Calculated properties

PtSiS (Pca2_1, orthorhombic) | r2SCAN+rVV10 | formation energy: -0.84 eV per atom
RbPt2Te3 (R-3m) | PBE | ρ: 7.16 g/cm3 | decomposition energy (negative if stable): -48 meV atom⁻¹ | crystal binding energy relative to isolated atoms: 3.78 eV per atom
ZnFeS2 (P3m1, trigonal) | HSE06 | theoretical electronic band gap: 2.88 eV
LiSr2Be2N3 (Immm, orthorhombic) | r2SCAN+rVV10 | formation energy: -0.94 eV per atom